Calculated properties

Compound, Space group, Case, Functional, Remark, Result
first transition state in the aqueous oxidation of the Ge-Ge bond of Ge(OH)3-GeH3 (a cluster model of germanium) by H2O2 with F⁻, -, "3 further explicit waters, etchant at 1 mol/L, its parts already together, multistep oxidation; at this point: Ge-O forms and H transfer", B3LYP-D4/C-PCM, -, r(Ge–Ge_leaving) 2.431 Å; abs(ν_imag) 76 1/cm; interatomic distance r(Ge-O) for the developing bond 2.361 Å; angle between the incoming and leaving groups at the reaction center 80 °
bimolecular gas-phase exchange B(CH3)3 + GeH4 → BH(CH3)2 + GeH3CH3, -, -, PBE0-D3(BJ)//ωB97X-D3(BJ), not checked against measurements, activation enthalpy at 298 K relative to the separated reactants on the singlet surface 125.2 kJ mol⁻¹
TiSi2, "Cmcm, No. 63", "Cl bound to the Si vacancy, the lowest of the inequivalent Si sites, Cl next to 4 Ti and 8 Si", r²SCAN, "rough, from a coarse k-mesh", defect relaxation volume 8.9 Å^3
cassiterite (SnO2), -, "Hg(Sn) defect, net spin 2 μB at charge 0 and 1 μB at charge -1", r²SCAN + one-dimensional multiphonon theory with HSE06 coupling, "from an extrapolated curve; depends on where the coupling is taken; such values missed their lab check badly, and real capture can be far faster", electron capture cross section by direct multiphonon emission at 300 K for the defect in charge state 0 2.3e-15 cm²